1. KSeCN (potassium selenocyanate) (P21/c, monoclinic): r²SCAN and r²SCAN+rVV10 highest LO frequency of the IR-active modes 2116 cm⁻¹
2. CsGdSiS4 (P212121, orthorhombic): r²SCAN+rVV10 and HSE06 highest LO frequency of the IR-active modes 587 cm⁻¹
3. MgCr2Ge4O12 (C2): r²SCAN+U and HSE06 highest LO frequency of the IR-active modes 957 cm⁻¹
4. Gd2W3O12 (gadolinium tungstate) (Pbcn, orthorhombic): r²SCAN and HSE06 highest LO frequency of the IR-active modes 1002 cm⁻¹
5. Ba2Zn3As2O2 (I4/mmm, tetragonal): r2SCAN highest LO frequency of the IR-active modes 409 cm⁻¹
6. BiPtSbO6 (P-31c, trigonal): r2SCAN highest LO frequency of the IR-active modes 656 cm⁻¹
7. AgBiP2S6 (P-1, triclinic): r²SCAN and r²SCAN+rVV10 highest LO frequency of the IR-active modes 604 cm⁻¹
8. CaMoO4 (calcium molybdenum oxide) (I41/amd, tetragonal): r2SCAN highest LO frequency of the IR-active modes 949 cm⁻¹
9. NaYP2S6 (P-1, triclinic): r2SCAN highest LO frequency of the IR-active modes 638 cm⁻¹
10. ZnGeF6 (zinc fluorogermanate) (R-3, rhombohedral): r2SCAN highest LO frequency of the IR-active modes 690 cm⁻¹
11. CNAS (Ca3Al3NbSi2O14): r2SCAN highest LO frequency of the IR-active modes 1053 cm⁻¹
12. grattarolaite (Fe3O3(PO4)): r²SCAN+U and HSE06 highest LO frequency of the IR-active modes 1158 cm⁻¹
13. Sr2P2O7 (strontium diphosphate) (Pnma, orthorhombic): r2SCAN highest LO frequency of the IR-active modes 1207 cm⁻¹
14. Te2Se (R3m, rhombohedral): r²SCAN and r²SCAN+rVV10 highest LO frequency of the IR-active modes 205 cm⁻¹
15. Sr3SiO (Imma, orthorhombic): r²SCAN and r²SCAN+rVV10 highest LO frequency of the IR-active modes 363 cm⁻¹
16. Ba2AgBi (Fm-3m, cubic): r²SCAN and r²SCAN+rVV10 highest LO frequency of the IR-active modes 101 cm⁻¹
17. Rb2TiSi6O15 (Cc, monoclinic): r2SCAN highest LO frequency of the IR-active modes 1238 cm⁻¹
18. La4Al6O15 (C2/c, monoclinic): r2SCAN highest LO frequency of the IR-active modes 919 cm⁻¹
19. Nd3FeO6 (Cmc21): r²SCAN+U and HSE06 highest LO frequency of the IR-active modes 657 cm⁻¹
20. BaCu2SnSe4 (Ama2): r²SCAN and r²SCAN+rVV10 highest LO frequency of the IR-active modes 248 cm⁻¹
21. Bi2MnPdO6 (R3): r²SCAN+U and HSE06 highest LO frequency of the IR-active modes 571 cm⁻¹
22. Ca2InGaO5 (Cmc21, orthorhombic): r2SCAN highest LO frequency of the IR-active modes 733 cm⁻¹
23. La2Bi2Ti3O12 (Fmm2): r2SCAN highest LO frequency of the IR-active modes 845 cm⁻¹
24. FeHfF6 (Immm, orthorhombic): PBEsol+U highest LO frequency of the IR-active modes 613 cm⁻¹
25. ZnTiF6 (zinc fluorotitanate) (R-3, rhombohedral): r2SCAN highest LO frequency of the IR-active modes 716 cm⁻¹
26. BaSrF4 (I41/amd): r2SCAN highest LO frequency of the IR-active modes 363 cm⁻¹
27. LaP5 (P21/m): r2SCAN highest LO frequency of the IR-active modes 473 cm⁻¹
28. Ba2Mg(BO3)2 (R-3m, rhombohedral): r2SCAN highest LO frequency of the IR-active modes 1330 cm⁻¹
29. BaY2S4 (Pnma): r²SCAN and r²SCAN+rVV10 highest LO frequency of the IR-active modes 349 cm⁻¹
30. Mg3VO4 (Cmmm): PBEsol+U highest LO frequency of the IR-active modes 679 cm⁻¹
31. Nb2Ru3Ge2 (R3m, rhombohedral): r2SCAN highest LO frequency of the IR-active modes 307 cm⁻¹
32. PbGaO(BO3) (Pnma, orthorhombic): r2SCAN highest LO frequency of the IR-active modes 1341 cm⁻¹